First-principles data

α-cristobalite SiO2 (101) with silanol number αOH = 4.9 nm⁻² (single silanols), C atom (bonded to 3 H and In; one of 2 alike) of intact adsorbed InMe2Cl, coverage 0.61 × 10¹⁴ cm⁻² by r²SCAN ΔSCF on r²SCAN+rVV10 geometries (remark: its lab check passed, but had no case like this) => core-level C 1s binding energy (from the vacuum level of the adsorbate-free surface, calibrated to one measured line) 289.37 eV
Si(100)-(2×1):H with H–Si–Si–H dimers, C atom (in C5H7CuO2; bonded to H and 2 C) of the adsorbed product of the step Si-H* + Cu(acac)2 → Si-Cu(acac)* + Hacac, coverage 0.85 × 10¹⁴ cm⁻² by r²SCAN ΔSCF on r²SCAN+rVV10 geometries (remark: its lab check passed, but had no case like this; the product may have lower forms) => core-level C 1s binding energy (from the vacuum level of the adsorbate-free surface, calibrated to one measured line) 288.58 eV
hydroxylated α-Al2O3(0001) (15.3 bridging OH/nm²), C atom (in C4H10O2Sb; bonded to 3 H and C; one of 2 alike) of the adsorbed product of the step O-H* + Sb(OEt)3 → O-Sb(OEt)2* + EtOH, coverage 0.73 × 10¹⁴ cm⁻² by r²SCAN ΔSCF on r²SCAN+rVV10 geometries (remark: its lab check passed, but had no case like this; the product may have lower forms; less sure, as electrons probably drifted into a level that the hole pulls down) => core-level C 1s binding energy (from the vacuum level of the adsorbate-free surface, calibrated to one measured line) 289.26 eV
clean Ru(0001) surface, C atom (bonded to 3 C and Hf) of intact adsorbed Hf(MeCp)2Me(OMe), coverage 0.63 × 10¹⁴ cm⁻² by PBEsol ΔSCF on r²SCAN+rVV10 geometries (remark: its lab check passed, but had no case like this; partly dissociated, with a bond stretched by over 18%; at best metastable, as a reacted form is lower) => core-level C 1s binding energy (from the Fermi level, calibrated to one measured line) 284.86 eV
bare β-Si3N4(0001), C atom (bonded to N and 3 C; C-N 1.50 Å, C-C 1.53 Å) of intact adsorbed W(NtBu)2(NMe2)2, coverage 0.67 per nm² by PBEsol ΔSCF on r²SCAN+rVV10 geometries (remark: its lab check passed, but had no case like this; the surface is metastable, as it has a lower form; partly dissociated, with a bond stretched by over 18%) => core-level C 1s binding energy (from the vacuum level of the adsorbate-free surface, calibrated to one measured line) 291.54 eV
hydroxylated monoclinic ZrO2(-111), with 4.5 bridging OH per nm², C atom (bonded to 2 H, C and Si) of intact adsorbed (3-aminopropyl)triethoxysilane, coverage 0.75 per nm² by HSE06 ΔSCF on r²SCAN+rVV10 geometries (remark: its lab check passed, but had no case like this; a bond of the surface opens) => core-level C 1s binding energy (from the vacuum level of the adsorbate-free surface, calibrated to one measured line) 289.86 eV
amorphous HfO2 bearing 6.7 OH groups per square nanometer, C atom (bonded to O and 3 C) of intact adsorbed tBuOH, coverage 0.84 × 10¹⁴ cm⁻² by r²SCAN ΔSCF on r²SCAN+rVV10 geometries (remark: its lab check passed, but had no case like this; one small patch, and a learned potential made the glass) => core-level C 1s binding energy (from the vacuum level of the adsorbate-free surface, calibrated to one measured line) 291.88 eV
clean, distorted cubic TaN(100) surface, C atom (in C12H30N4W; bonded to 3 H and C; one of 6 alike) of reacted W(NtBu)2(NMe2)2 (split into C10H24N3W (on N and Ta) and C2H6N (on Ta)), coverage 0.65 × 10¹⁴ cm⁻² by PBEsol ΔSCF on r²SCAN+rVV10 geometries (remark: its lab check passed, but had no case like this; the thin slab distorts; the surface is metastable, as it has a lower form; the slab is probably too thin, so it may be 0.4 eV off; other products may be lower; the hole is probably overscreened in this small cell) => core-level C 1s binding energy (from the Fermi level, calibrated to one measured line) 285.33 eV
bare Ge(100) p(2×2) surface with tilted dimers, C atom (bonded to H and 2 C; one of 4 alike) of intact adsorbed benzene, coverage 0.78 × 10¹⁴ cm⁻² by r²SCAN ΔSCF on r²SCAN+rVV10 geometries => core-level C 1s binding energy (from the vacuum level of the adsorbate-free surface, calibrated to one measured line) 288.78 eV
hydroxylated wurtzite ZnO(10-10), with 3.0 terminal OH, 3.0 bridging OH and 3.0 H2O per nm², C atom (in C4H13N2Si; bonded to 3 H and N; one of 4 alike) of the adsorbed product of the step O-H* + SiH(NMe2)3 → O-SiH(NMe2)2* + HNMe2, coverage 0.75 per nm² by PBEsol ΔSCF on r²SCAN+rVV10 geometries (remark: its lab check passed, but had no case like this; the product may have lower forms) => core-level C 1s binding energy (from the vacuum level of the adsorbate-free surface, calibrated to one measured line) 290.30 eV
clean GaN(10-10) surface, C atom (bonded to O and W; one of 5 alike) of intact adsorbed W(CO)6, coverage 1.01 × 10¹⁴ cm⁻² by PBEsol ΔSCF on r²SCAN+rVV10 geometries (remark: its lab check passed, but had no case like this; at best metastable, as a reacted form is lower; less sure, as electrons probably drifted into a level that the hole pulls down) => core-level C 1s binding energy (from the vacuum level of the adsorbate-free surface, calibrated to one measured line) 291.97 eV